First-principles data

## GaIrRhZn [No. 216], (110) biaxial strain, ε = +3%
MACE-MPA-0 (machine-learned potential) results
total energy per atom referenced to zero strain: 22.22 meV/atom
half-trace of the in-plane stress tensor (compression negative): 7.850 GPa

## AgF6GaSn [No. 143], (0001) biaxial strain, ε = +1.5%
r²SCAN results
total energy per atom referenced to zero strain: 1.960 meV/atom
half-trace of the in-plane stress tensor (compression negative): 1.512 GPa

## ordered Ga0.5Al0.5N [No. 166], +2.4% [11-20] uniaxial strain, lateral dimensions fixed
r²SCAN results
total energy per atom referenced to zero strain: 8.641 meV/atom
tension-positive uniaxial stress: 12.83 GPa

## ordered In0.8Al0.2P0.8As0.2 [No. 44], (010) biaxial strain, ε = +1.5%
PET-OMAD-S (machine-learned potential) results
total energy per atom referenced to zero strain: 4.233 meV/atom
half-trace of the in-plane stress tensor (compression negative): 1.829 GPa

## BaBrSe [No. 71], ε_[010] = -1.5%, uniaxial
LDA results
total energy per atom referenced to zero strain: 0.546 meV/atom
tension-positive uniaxial stress: -0.307 GPa

## AgAlSe2 [No. 156], ε_[1-100] = +1.5%, uniaxial
r²SCAN results
total energy per atom referenced to zero strain: 1.143 meV/atom
tension-positive uniaxial stress: 1.123 GPa

## ordered Ga0.5Al0.5BSb2 [No. 25], (001) biaxial strain, ε = +3%
r²SCAN results
total energy per atom referenced to zero strain: 16.24 meV/atom
half-trace of the in-plane stress tensor (compression negative): 3.539 GPa

## O8PtSSe [No. 8], (010) biaxial strain, ε = +1.6%
rVV10 results
total energy per atom referenced to zero strain: 1.029 meV/atom
half-trace of the in-plane stress tensor (compression negative): 0.740 GPa

## M'-YTaO4 [P2/c], +1.5% shear strain between [010] and [100]
r²SCAN results
total energy per atom referenced to zero strain: 0.640 meV/atom
shear stress: 1.113 GPa

## B1 PbSe, (110) biaxial strain, ε = -1.2%
PET-OMAD-S (machine-learned potential) results
total energy per atom referenced to zero strain: 2.139 meV/atom
half-trace of the in-plane stress tensor (compression negative): -1.025 GPa

## trigonal Se [P3121], -1.5% biaxial strain in the (10-10) plane
r²SCAN+D3(BJ) results
total energy per atom referenced to zero strain: 1.772 meV/atom
half-trace of the in-plane stress tensor (compression negative): -0.685 GPa

## Ag6F8Sr [No. 148], +3% [1-100] uniaxial strain, lateral dimensions fixed
r²SCAN results
total energy per atom referenced to zero strain: 3.065 meV/atom
tension-positive uniaxial stress: 2.064 GPa

## Ag2AlPd2 [No. 139], [100]–[001] shear strain: +4.5%
EAM (force field) results
total energy per atom referenced to zero strain: 5.442 meV/atom
shear stress: 2.400 GPa

## ordered Zn0.25Cd0.75S0.25Se0.5Te0.25 [No. 8], ε_[010] = +1%, uniaxial
PBEsol results
total energy per atom referenced to zero strain: 0.405 meV/atom
tension-positive uniaxial stress: 0.480 GPa

## PdPtTi6 [No. 200], (110) biaxial strain, ε = +0.75%
EAM (force field) results
total energy per atom referenced to zero strain: 0.762 meV/atom
half-trace of the in-plane stress tensor (compression negative): 0.926 GPa

## Al4CO4 [No. 36], (001) biaxial strain, ε = -0.5%
r²SCAN+D3(BJ)-ATM results
total energy per atom referenced to zero strain: 0.501 meV/atom
half-trace of the in-plane stress tensor (compression negative): -1.307 GPa

## ScNbCo4 [F-43m], +1% biaxial strain in the (110) plane
PET-OMat-S (machine-learned potential) results
total energy per atom referenced to zero strain: 2.340 meV/atom
half-trace of the in-plane stress tensor (compression negative): 2.798 GPa

## α-Sn [Fd-3m], -0.5% biaxial strain in the (110) plane
PET-OMat-S (machine-learned potential) results
total energy per atom referenced to zero strain: 0.386 meV/atom
half-trace of the in-plane stress tensor (compression negative): -0.348 GPa

## orthorhombic ZnGeN2 [Pna21], -2% uniaxial strain along [100]
r²SCAN results
total energy per atom referenced to zero strain: 3.914 meV/atom
tension-positive uniaxial stress: -5.483 GPa

## L12 Ni3Pt [No. 221], (001) biaxial strain, ε = +0.5%
MEAM (force field) results
total energy per atom referenced to zero strain: 0.476 meV/atom
half-trace of the in-plane stress tensor (compression negative): 1.268 GPa

## BaYSe2F [P4/mmm], -3% biaxial strain in the (001) plane, other dimensions held
rev-vdW-DF2 results
total energy per atom referenced to zero strain: 25.70 meV/atom
half-trace of the in-plane stress tensor (compression negative): -5.412 GPa

## BeCdSeTe [Pmm2], +1% biaxial strain in the (100) plane
r²SCAN+D3(BJ) results
total energy per atom referenced to zero strain: 1.807 meV/atom
half-trace of the in-plane stress tensor (compression negative): 1.142 GPa

## ordered Cd0.2Zn0.8S0.4Te0.6 [No. 160], (10-10) biaxial strain, ε = -0.8%
Stillinger-Weber (force field) results
total energy per atom referenced to zero strain: 1.325 meV/atom
half-trace of the in-plane stress tensor (compression negative): -1.030 GPa

## In6PSb5 [C222], +6.75% shear strain between [100] and [010]
PET-MAD-S 1.6+D3(BJ) (machine-learned potential) results
total energy per atom referenced to zero strain: 13.30 meV/atom
shear stress: 1.936 GPa

## CsCl-type FeSi, +3% biaxial strain parallel to (001), zero out-of-plane strain
LDA results
total energy per atom referenced to zero strain: 34.15 meV/atom
half-trace of the in-plane stress tensor (compression negative): 16.89 GPa

## ε-InSe, ε_[11-20] = +1%, uniaxial
MACE-MPA-0+D3(BJ) (machine-learned potential) results
total energy per atom referenced to zero strain: 0.500 meV/atom
tension-positive uniaxial stress: 0.526 GPa

## H2ILa [No. 164], [11-20]–[0001] shear strain: +1.8%
r²SCAN+rVV10+SOC results
total energy per atom referenced to zero strain: 0.180 meV/atom
shear stress: 0.154 GPa

## HgP2 [No. 33], ε_[001] = -0.75%, uniaxial
PBEsol results
total energy per atom referenced to zero strain: 0.257 meV/atom
tension-positive uniaxial stress: -0.483 GPa

## Na3InP2 [Ibam], -3% biaxial strain in the (001) plane
r²SCAN results
total energy per atom referenced to zero strain: 5.570 meV/atom
half-trace of the in-plane stress tensor (compression negative): -1.180 GPa

## CdPd7 [No. 225], +2.4% [110] uniaxial strain, lateral dimensions fixed
MACE-MPA-0 (machine-learned potential) results
total energy per atom referenced to zero strain: 5.527 meV/atom
tension-positive uniaxial stress: 4.410 GPa

## TaNb3Mo4 [Pmmm], +1.6% uniaxial strain along [010]
PET-OMat-S (machine-learned potential) results
total energy per atom referenced to zero strain: 1.644 meV/atom
tension-positive uniaxial stress: 1.999 GPa

## Cd2SnSiP4 [I-4], -1.2% biaxial strain in the (110) plane
PET-OMat-S (machine-learned potential) results
total energy per atom referenced to zero strain: 2.586 meV/atom
half-trace of the in-plane stress tensor (compression negative): -1.490 GPa